When a (1 1 1) slab of AlCrMnV in F4̄3m, #216 (terminated by V over Mn) is calculated with r2SCAN, the electron work function is 3.5 eV.